Computed values

AM05 gives ScGaAl2N4 (space group P3m1) an average electron effective mass of 0.92 m0. DFT (PBE) predicts that CdZnTe2 (space group R3m) (+2% biaxial strain in the (0001) plane) has a directionally averaged hole effective mass (harmonic mean) of 0.568 m0, a strain energy per atom of 5.570 meV atom⁻¹ and a mean in-plane stress (negative in compression) of 1.347 GPa. DFT (PBEsol) predicts that TaMoW2 (space group F-43m) has a density of electronic states g(E) within roughly 0.2 eV on either side of the Fermi level of 0.423 states/eV per atom, a ⟨v$_{F}$⟩ of 7.629 10⁵ m/s, a G$_{H}$ of 128.0 GPa, a Young's modulus E in the Hill approximation of 334.3 GPa, a stiffness matrix element C11 of 491.1 GPa and a stiffness matrix element C12 of 184.4 GPa. DFT (PBE) predicts that rock salt SrS (space group Fm$\bar{3}$m, #225) (+1.2% biaxial strain in the (110) plane) has a density of 3.510 g/cm^3, a mean nearest-neighbour (NN) spacing of 3.038 Å, a shortest center-to-vertex distance in the S coordination polyhedron of 3.038 Å, a first-shell S bond distance (max.) of 3.067 Å and an out-of-plane strain ε$_{⊥}$ for the (110) orientation of -0.734 %. Experiment gives unstrained SrS (NaCl type, Fm-3m) a density of 3.7 g/cm³. DFT (PBE) gives Co4 Fe3 Ni5 (space group Pmm2, #25) (+5.4% shear strain between [001] and [010]) a magnetization M of 1.4 μB/atom. PET-MAD-S 1.6 (machine-learned potential) predicts that Y1 Zr2 (space group R$\bar{3}$m, #166) has a cell volume per atom of 26 Å^3/atom. PET-OMat-S (machine-learned potential) predicts that Co1 Cu1 Ni1 (space group I4mm, #107) (-0.5% uniaxial strain along [110]) has a strain energy per atom of 0.099 meV atom⁻¹ and a uniaxial stress (tension positive) of -0.582 GPa. DFT (PBE) predicts that Cu2 Pt1 (space group P$\bar{3}$m1, #164) has a density of electronic states g(E) within roughly 0.2 eV on either side of the Fermi level of 0.362 states/eV per atom and a ⟨v$_{F}$⟩ of 8.192 10⁵ m/s. PBEsol+D3(BJ) gives wurtzite AlAs (space group P6$_{3}$mc, #186) (-3% biaxial strain in the (0001) plane) a computed smallest direct gap of 1.978 eV. When unstrained AlAs (cubic, F-43m) is measured, the smallest direct gap is 2.95 eV. HSE06@PBE predicts that AlSb (space group F-43m) has a computed VBM–CBM gap of 1.7 eV. Experimentally, it has a band gap of 1.6 eV (zincblende, 0 K). DFT (PBEsol) gives Ca1 I1 P1 Sr1 (space group P4/mmm, #123) a stiffness matrix element C33 of 125.8 GPa and a stiffness matrix element C44 of 15.61 GPa. DFT (PBE) gives Cu1 O1 (space group P4$_{2}$/mmc, #131) (+2% uniaxial strain along [100], other dimensions held) a density of electronic states g(E) within roughly 0.2 eV on either side of the Fermi level of 0.561 states/eV per atom, a ⟨v$_{F}$⟩ of 2.935 10⁵ m/s, a strain energy per atom of 2.499 meV atom⁻¹ and a uniaxial stress (tension positive) of 3.780 GPa.